Calculated properties

According to optB86b-vdW, a bilayer of BiTeCl (Cl-Bi-Te from the bottom) on BiTeCl (Te-Bi-Cl from the bottom) in AbC AbC stacking (sites lettered from the bottom, anions in capitals) (remark: not checked against measurements; sensitive to the choice of valence shells) has an interlayer distance between facing atomic planes of 2.688 angstrom.